DFT results

Calculations on a (100)-oriented surface of Co$_{2}$Cu$_{2}$Ni$_{3}$ (I4mm, tetragonal) (6.1 Å film) with SOGGA yield an electron work function of 4.49 eV.
Calculations on a slab cut parallel to the (001) plane of DyGeTi (about 8 Å thick, with Lu for the outermost Dy) with DFT (PBEsol) yield an electron work function of 3.11 eV.
Calculations on a (100)-oriented surface of BCCuY (P4/nmm, tetragonal) (7.1 Å film) with r2SCAN meta-GGA yield an electron work function of 3.41 eV.
Calculations on the (100) surface of TiWO3 (C2/m) (10.4 Å film) with SCAN+rVV10 yield an electron work function of 4.17 eV.
With WC, we obtain for a (10$\bar{1}$0)-oriented surface of Ca$_{2}$Cu$_{3}$Zn (P6$_{3}$/mmc, hexagonal) (9.2 Å film) an electron work function of 1.64 eV.
Calculations on a (100)-oriented surface of Ga$_{2}$In$_{2}$Mg$_{7}$ (C2/m, monoclinic) (6.8 Å film) with DFT (PBEsol) yield an electron work function of 3.84 eV.
Calculations on a (11$\bar{2}$0)-oriented surface of AlHf$_{2}$N (R$\bar{3}$m, rhombohedral) (6.3 Å film) with HSE06 hybrid DFT yield an electron work function of 3.22 eV.
Calculations on the (11-20) surface of Zr4SnC2Sb (P-6m2) (8.4 Å film) with MS0 yield an electron work function of 3.62 eV.
With DFT (PBEsol), we obtain for a (111)-oriented surface of OSc$_{6}$Sn$_{2}$ (Fm$\bar{3}$m, cubic) (10.2 Å film) an electron work function of 3.85 eV.
With r2SCAN meta-GGA, we obtain for a (10$\bar{1}$1)-oriented surface of Al$_{6}$CuLa$_{2}$Si$_{4}$ (R$\bar{3}$m, rhombohedral) (3.6 Å film) an electron work function of 4.17 eV.
Calculations on the (111) surface of Ti6Al2C (Fm-3m) (9.4 Å film) with r2SCAN meta-GGA (remark: doubtful) yield an electron work function of 4.22 eV.
Calculations on the (11-20) surface of HfTa2NbN4 (P3m1) (6.0 Å film) with mBEEF yield an electron work function of 4.03 eV.